With HSEsol, we obtain for NiPd₂Se₄ in Imma, #74 a density of states within about 0.4 eV of the Fermi level of 0.382 states/eV per atom.